{"compound": "near-interface Si vacancy with added H at Si4O5N2 on Si(001)", "system": "located in Si, interface 1 at a distance of 1.0 Å", "method": "HISS", "remark": "one site in one model; the defect moves or rebonds away from this site; the same calculation in HSE06 missed its lab check", "defect level (0/-1) above EV of silicon [eV]": 1.32}
{"compound": "N on Si's site near the interface of nitrided SiO2 on Si(001)", "system": "located in Si, interface 1 at a distance of 4.2 Å", "method": "TASK", "remark": "one site in one model; one charge is only metastable; the same calculation in HSE06 missed its lab check", "defect level (+1/0) above EV of silicon [eV]": -0.23}
{"compound": "interstitial H near the interfaces of the HfO2/SiO2 stack on Si(001)", "system": "SiO2 on the top face of Si(001), in the amorphous SiO2 1.3 Å from interface 1, 1-fold Si-coordinated at charge +1, 1-fold at charge -1", "method": "HSE06 hybrid DFT", "remark": "one site in one model; its rebonding leaves an atom further out short of a bond; not converged with the cell's size; this method missed its lab check", "defect level (+1/-1) above EV of silicon [eV]": 0.22, "EC − Et (+1/-1, Si) [eV]": 0.91, "Et − Ev (+1/-1), a-SiO2 [eV]": 4.08, "conduction band minimum of amorphous SiO2 minus the (+1/-1) charge transition level [eV]": 3.39, "Et − Ev (+1/-1), a-HfO2 [eV]": 3.41, "conduction band minimum of amorphous HfO2 minus the (+1/-1) charge transition level [eV]": 2.14}